With DFT (LDA), we obtain for the (101̄0) Cs₃Cl₂Br surface (P3̄m1, trigonal) (12.8 Å thick layer) a VBM depth below vacuum of 5.30 eV.

With DFT-PBEsol, we obtain for a neutral In vacancy defect (Vac_In) in yttrium indium selenide (YInSe₃) (R3̄, rhombohedral) (30-atom host supercell) (remark: doubtful: the moment doesn't fit the electron count, so bands are partly filled on this k-mesh) a net spin magnetic moment per cell of 1.875 Bohr magnetons and a maximum spin magnetic moment on a single atom of 0.213 Bohr magnetons.

With hybrid DFT (HSE06), we obtain for a neutral Y vacancy defect (Vac_Y) (next to 10 Al, 2 Au, 3 Pd and 2 Y) in intermetallic Y₂PdAuAl₄ (Amm2, orthorhombic) (32-atom cell, μ_i = μ_i(pure element)) (remark: doubtful: it includes the strain energy of another functional's geometry) a defect formation enthalpy ΔH_f of 3.45 eV.

Calculations on PbCd3Se2Te2 (Pm) with RS-DDH yield a computed width of the largest electronic gap close to E_F of 1.763 eV and a computed occupied-unoccupied gap of 1.763 eV.